{"formula": "a-MoO3 surface (4.1 OH nm⁻²) representing the native oxide of molybdenum", "case": "bis(acetylacetonato)dioxomolybdenum adsorbed, 1.46 nm² surface unit cell", "xc": "transition-state theory on r2SCAN+rVV10", "remark": "not checked against measurements; one patch of a glass that a learned potential made", "activation energy for molecular desorption from the Arrhenius equation at 250 °C [eV]": 1.67, "log10(ν_des / s⁻¹) for desorption of the intact molecule at 250 °C": 19.2, "150 °C rate constant for desorption as the intact molecule, as log10(k/s⁻¹)": -0.7, "250 °C rate constant for desorption as the intact molecule, as log10(k/s⁻¹)": 3.1, "350 °C rate constant for desorption as the intact molecule, as log10(k/s⁻¹)": 5.7, "450 °C rate constant for desorption as the intact molecule, as log10(k/s⁻¹)": 7.5}
{"formula": "gas-phase reaction SiH3(NEt2) + NH3 → SiH3(NH2) + HNEt2", "xc": "ωB97M-V//PBE0-D3(BJ)", "remark": "not checked against measurements; the barrier from the reactants' complex may be much higher", "ΔH‡ (298 K), one step, relative to separated reactants [kJ mol⁻¹]": 105.4, "ΔG^‡ at 298 K, 1 bar for one step, referenced to isolated reactants [kJ mol⁻¹]": 157, "ΔG^‡ at 500 K, 1 bar for one step, referenced to isolated reactants [kJ mol⁻¹]": 192, "ΔG^‡ at 700 K, 1 bar for one step, referenced to isolated reactants [kJ mol⁻¹]": 226}
{"formula": "Au", "sg": "Fm-3m", "case": "free-standing 1.07 nm diameter [100] nanowire, 21 atoms per repeat", "xc": "DFT (r2SCAN)", "N_broken/N_bulk for bonds no longer than 3.5 Å in the ideal cut [%]": 27, "undercoordinated atom fraction (as cut, before relaxation) [%]": 76}
{"formula": "the gas-phase reaction HfCl(OMe)3 → HfCl(OMe)2 + OMe", "xc": "ωB97M(2)//PBE0-D3(BJ)", "remark": "not checked against measurements", "BDE_298 [kJ mol⁻¹]": 495.1}
{"formula": "CHCHCHCH(C)O* on Mo(111)", "xc": "RPBE//rev-vdW-DF2", "remark": "the same calculation in rev-vdW-DF2 missed its lab check", "energy of formation from CH4(g), H2O(g) and H2(g) [eV]": 5.71}
{"formula": "gas-phase dissociative electron attachment e⁻ + AsMe2(NHMe) → AsMe2 + NHMe⁻", "xc": "r2SCAN-D4//ωB97X-D3(BJ)", "remark": "not checked against measurements", "thermochemical threshold E_th(0 K) [eV]": 2.17}
{"formula": "Al3Ti", "sg": "I4/mmm", "case": "Ni on Al's site, the 2b Al site, D022 structure", "xc": "r2SCAN + defect scattering theory", "remark": "not checked against measurements; it's magnetic in only some functionals", "isotropic average of the dilute-limit defect resistivity per at.% [μΩ cm per at.%]": 18.9, "dilute-limit defect resistivity per at.% for current along a [μΩ cm per at.%]": 17.3, "Δρ_0,c per at.% in the dilute limit [μΩ cm per at.%]": 22.0}
{"formula": "gaseous Zr(NEtMe)2⁻", "case": "doublet, anion of: bis(ethylmethylamido)zirconium", "xc": "ωB97X-D3(BJ)", "ZPE [eV]": 5.947}
{"formula": "otherwise H-covered Ge(001)-2×1", "case": "reaction Si4H10(g) → Si2H5* + Si2H5* (dissociative adsorption) at the two atoms of one dimer (bare Ge and bare Ge), 2.56 nm² cell", "xc": "r2SCAN+rVV10", "remark": "this method missed its lab check on barriers", "surface reaction barrier from the adsorbed reactant, E_act [eV]": 0.35, "transition state energy with respect to the isolated reactants [eV]": -0.31, "E_a,rev [eV]": 2.03, "energetic span of the reaction path (largest rise from any state to a later one) [eV]": 0.35}
{"formula": "adsorbed Ta cluster of size n = 4 on an isolated MoS2 monolayer with a 1/16 fraction of S vacancies in its top S plane", "xc": "r2SCAN+rVV10", "remark": "this method missed its lab check; reactions weren't searched for, so a lower one may exist", "ΔE (surface-bond-breaking vs lowest-energy intact configuration) [eV]": -3.75}
{"formula": "a-InGaZnO4 (6.9 OH/nm²)", "case": "F atom (in F5W; bonded to W, and to Ga of the surface) of the adsorbed product of the step O-H* + WF6 → O-WF5* + HF, adsorbed at a surface density of 0.86 × 10¹⁴ per cm²", "xc": "PBEsol ΔSCF on r2SCAN+rVV10 geometries", "remark": "not checked against measurements; one small patch, and a learned potential made the glass; the surface is metastable, as it has a lower form; the product may have lower forms", "E_B(F 1s) − E_B(F 1s, F bonded to W in WF6 gas) [eV]": -2.99}
{"formula": "bare W(110)", "case": "reaction Hf(NEtMe)4 → C12H31HfN4* + H* (by C-H scission; Hf(NEtMe)4 = tetrakis(ethylmethylamido)hafnium) at a full inhibitor layer of trimethoxy(propyl)silane (bound by Si(nPr)(OMe)3 → SiC5H13O2* + CH2O* + ½ H2; 2.0 per nm²), 1.48 nm² cell, gas at 10 Pa", "xc": "transition-state theory on rev-vdW-DF2//r2SCAN+rVV10", "remark": "not checked against measurements; a product has no bond to the surface, and might desorb; an unconfirmed saddle; assumes that the H is carried off; the inhibitors move aside, over an unknown barrier; with estimated vibrations", "log10(r_net / s⁻¹) per site at 150 °C, competing reactions neglected": -14.7, "log10(r_net / s⁻¹) per site at 250 °C, competing reactions neglected": -13.3, "log10(r_net / s⁻¹) per site at 350 °C, competing reactions neglected": -12.3}